## perovskite H3LiNi, O_H, 1 of 24 replaced
r²SCAN results
density of states within about 0.4 eV of the Fermi level: 0.157 states/eV per atom